According to RPBE at r2SCAN's lattice, a P-on-C substitution paired with a vanadium-on-Si substitution in 4H-CSi (4H polytype, charge 0, C3v symmetry) has a ⟨d(P–Si)⟩ over 3 Si neighbors of the defect P of 2.160 Å.